First-principles data

* Al₂NP (P3m1, No. 156), (11-20) facet, 8.7 Å thin film: PBEsol+D3 calculated bandgap 1.03 eV
* ordered Sn₀.₅Ge₀.₅Te₀.₇₅Se₀.₂₅ (Cm, No. 8): MACE-MPA-0 (machine-learned potential) Voigt–Reuss–Hill shear modulus 12.77 GPa, E_Hill 32.97 GPa, maximum zone-centre vibrational frequency of the computational cell 159.0 1/cm, VRH Poisson's ratio 0.291, polycrystalline longitudinal sound velocity 2.708 km s⁻¹, transverse sound velocity v_t of the polycrystalline aggregate 1.470 km s⁻¹
* Mg2Hg2ZnTe5 (Cm), neutral Mg interstitial, 30-atom cell, from the pure elements: DFT (PBEsol) energy of formation -0.40 eV
* palladium bismuth antimonide (Pd₂BiSb) (P-6m2, No. 187), (11-20) facet, 6.3 Å thin film: PW91 density of electronic states g(E) within roughly 0.2 eV on either side of the Fermi level 0.698 states/eV per atom
* CaMg2WO6 (P21/c): DFT (r2SCAN) alloy formation enthalpy from the P21/c parent compounds Ca₃WO₆ and Mg₃WO₆ 53.39 meV/atom
* LaYO2I2 (Imma), sheet, 2 layers: SevenNet-0+D3(BJ) (machine-learned potential) cleavage energy E_cl 0.36 J/m2
* barium hexaboride (R-3m, No. 166), neutral point defect Cᵢ, +3% biaxial (111) strain, 28-atom supercell, Ba-rich conditions: LAK (remark: doubtful: it includes the strain energy of another functional's geometry) energy of formation 3.74 eV
* NiSb2O4 (P42/mbc), Bi substituting for Sb, 1 in 8: DFT (PBEsol) (remark: not the ground state) M_tot per cell 7.999 μB, largest on-site spin moment 1.523 μB